First-principles data

Cu3Si2 (copper silicide) in R-3m, No. 166, H_i | DFT-r2SCAN (remark: in a cell of 20 atoms) | H binding energy (one added atom) -0.62 eV | effective volume of one added hydrogen atom 5.2 Å3
LiSb2Te2 in Cm, No. 8, H_i | r2SCAN+rVV10 (remark: may include the filling of a band) | H binding energy (one added atom) -0.70 eV